When substitutional C on an O site with added H near the amorphous Al2O3/amorphous InGaZn4O7 interface (1.9 Å into the amorphous InGaZn4O7 from interface 1) is calculated with TASK (remark: one site in one model; the glass itself may hold the carrier; the passivant doesn't stay bonded at the defect; includes a wider rearrangement of the stack; the same calculation in HSE06 missed its lab check), the 0/-1 CTL referenced to the VBM of amorphous InGaZn4O7 is 1.45 eV. When a surface Ti atom (bonded to 5 N, and to N of the adsorbate; level with the adsorbate-free surface's top heavy atom; one of 2 alike) beside the adsorbed product of the step SiH(NMe2)3 → SiH(NMe2)2* + NMe2* on bare TiN (100) substrate (coverage 0.86 per nm²) is calculated with PBEsol ΔSCF on r²SCAN+rVV10 geometries (remark: its lab check passed, but had no case like this; the program warned about the relaxation's electronic state; its calibration, in a metal, may not carry over; the product may have lower forms), the Ti 2p3/2 binding energy (referenced to the Fermi level, calibrated to one measured line) is 454.95 eV. We ran LAK on r²SCAN geometries on an O atom (bonded to 3 Ga; 3.00 Å from the defect) at interstitial H (charge +1; as a hydroxyl; nearest metals Ga at 2.4 Å, Ga at 2.4 Å, Ga at 2.8 Å, Ga at 3.0 Å and Ga at 3.1 Å) in amorphous Ga-Zn oxide (Ga:Zn = 5:1) (remark: such values missed their lab check; a learned potential made the glass) and found that its ¹⁷O quadrupole coupling C_Q (eQV_zz/h) is 3.73 MHz. When a carbon–oxygen defect pair (C_Si–O_C) in 4H-CSi (4H polytype, charge +1, spin 1/2, on the hexagonal site of C and the quasi-cubic site of Si, about Cs symmetry, nucleus: O with 3 Si at 1.83 Å, part of the defect, 2.79 Å from the atom with the most spin) is calculated with hybrid DFT (HSE06), the isotropic ¹⁷O HFCC is -32.4 MHz, the ¹⁷O anisotropic HFCC A_aniso (A∥ = A_iso + 2A_aniso) is -1.39 MHz, the ¹⁷O nuclear quadrupole coupling e²Qq/h is 6.71 MHz, the asymmetry parameter η is 0.05, the atomic spin population (Voronoi partitioning) is 0.018 electrons and the s-orbital spin population in the atom's PAW sphere is 0.003 electrons. When a substitutional tellurium impurity at the oxygen site (Te_O) in alpha-Al2O3 [R-3c, #167] (net spin 0 μB at charge 0 and 1 μB at charge -1) is calculated with hybrid DFT (HSE06) (remark: one charge is never the lowest (negative U); such energies were too low in their lab check), the vertical optical ionization energy, electron to the conduction band, initial charge state -1 is 2.77 eV and the vertical emission energy for radiative capture of a hole by the defect in charge state -1 is 5.35 eV. We ran DD-r²SCAN on a substitutional nitrogen impurity at the sulfur site (N_S) in 2H-S2W [P6_3/mmc, #194] (net spin 1 μB at charge 0 and 0 μB at charge -1) (remark: depends on the cell's size; such barriers missed their lab check, and real ones can be far lower) and found that its Marcus-theory energy barrier to hole capture, initial charge -1 is 0.78 eV. When a shorted FeCAP made of (001)-oriented Pca21 Hf0.5Zr0.5O2 and Cr(110) electrodes (8 cation planes thick, ordered alloy, bcc Cr strained to fit the film, abrupt single-domain model, polarization counted from cubic fluorite, polarized from bottom to top, with one O moved from the film's outermost layer into the electrode at the top interface, one per 79 Å², neutral cell) is calculated with r²SCAN+rVV10 (remark: this method missed its lab check; the electrode is strained by up to 5.4%), the ΔE for O transfer (film → electrode) is 2.96 eV. When an In atom (neighbours O at 2.09, 2.09, 2.16, 2.20, 2.33 and 2.43 Å; nearest metal Ga at 3.33 Å) in amorphous indium gallium oxide with an atomic In:Ga ratio of 3:1 (defect-free, quenched sample 7) is calculated with r²SCAN ΔSCF (remark: not checked against measurements; a learned potential made the glass), the In 3d XPS binding energy shift vs. the mean over In atoms in the defect-free film is -0.11 eV. We ran PBEsol on HSE06 geometries on the silicon–vacancy pair (Si_C–V_C) in C [Fd-3m, #227] (charge +1, spin 1/2, about C2h symmetry, nucleus: C with 3 C at 1.52 to 1.54 Å and 1 Si at 1.98 Å, with the most spin, mean of 2 alike) and found that its A_iso(¹³C) is 51.0 MHz, its dipolar ¹³C hyperfine coupling constant T (A∥ = a_iso + 2T) is 18.2 MHz and its atomic spin population (Voronoi partitioning) is 0.158 electrons. When oxygen-vacancy–hydrogen complex near the interface of an amorphous ZrO2 film on amorphous SiO2 (1.2 Å into the amorphous ZrO2 from interface 1) is calculated with DFT (r2SCAN) (remark: one site in one model; the defect moves or rebonds away from this site; a lower structure may be missing; the passivant doesn't stay bonded at the defect; includes a wider rearrangement of the stack; an unsure charge correction; its depth differs with its charge; not checked against measurements), the binding energy of H relative to a free H atom (positive if bound), Fermi level at the VBM of amorphous ZrO2 is 5.24 eV and the detachment energy of hydrogen as a free atom when the Fermi level lies at midgap of amorphous ZrO2 is 3.24 eV. When the reaction AlH* + F* + SiH4(g) → AlH2* + SiH3F(g) at a top Al atom (originally bonded to 6 F) on α-AlF3(01-12) at the hexacoordinated surface site (1.92 nm² cell) is calculated with HSE06-D3(BJ)//r²SCAN+rVV10 (remark: not checked against measurements), the reaction energy of the ligand uptake step is 1.08 eV. When a substitutional iridium impurity at the zirconium site (Ir_Zr) in baddeleyite (O2Zr) (charge +1, spin 1, about C1 symmetry, nucleus: Zr with 7 O at 2.04 to 2.39 Å, 3.37 Å from the atom with the most spin) is calculated with r²SCAN on HSE06 geometries (remark: not checked against measurements; the ground state is unsure), the quadrupole interaction constant eQV_zz/h for zirconium-91 is -28.4 MHz. When Bi interstitial in a-Ru50Ti50 (relaxed from the largest voids, mean over sites) is calculated with RPBE on r²SCAN geometries (remark: not checked against measurements; a learned potential made the glass; other atoms move most in some hops), the dissolution energy at the saddle point of the lowest-barrier hop, relative to bulk Bi is 2.12 eV. When the reaction B-N + CH3OH → B-OCH3 + H-N of one molecule with one B-N bond in amorphous SiBCN (hydrogen content 8 at.%, cell composition Si28B24N54C8H10) (at one 1.44 Å bond picked as typical, with the attacked B bonded to 2 N and 1 C, and the leaving N to 2 B and 1 Si at angles of 117° and 121° to the bond) is calculated with r²SCAN+rVV10 (remark: this method missed its lab check on reaction energies; the glass is a bond-switching model; this glass's gap and easiest reactions may be those of defects; the attacked bond doesn't fully break; counted from a lower form of the glass), the reaction free energy (25 °C, 1 bar of each gas) is 0.71 eV, the reaction free energy (400 °C, 1 bar of each gas) is 1.44 eV and the reaction free energy (900 °C, 1 bar of each gas) is 2.37 eV. When the gas-phase dissociative electron attachment e⁻ + InF3(SMe2) → InF2(SMe2) + F⁻ is calculated with CCSD(T)//ωB97X-D3(BJ) (remark: not checked against measurements), the 0 K thermochemical limit for the reaction is 1.45 eV. When interstitial fluorine (F_i) in rhombohedral Bi2Se3 (with the pure elements as reservoirs) is calculated with r²SCAN+rVV10 with HSE06 band edges (remark: a lower state may be missing; not checked against measurements), the formation energy for E_F in the middle of the band gap is -2.05 eV and the energetically most favorable charge state, Fermi level halfway between VBM and CBM is -1 e.